DFT results

Cl-passivated 2×1 Si(100) surface with each dimer atom capped by a single Cl, recoil ejection of Cl from the surface, kick 25° from the outward normal at a random open azimuth to the Cl atom, which has 1 Cl-Si bond to the surface and is outermost, 1.18 nm² cell at 0 K; r2SCAN; Cl–Si bond length to the surface before the recoil 2.06 Å; net Bader charge of the kicked chlorine atom prior to recoil -0.73 e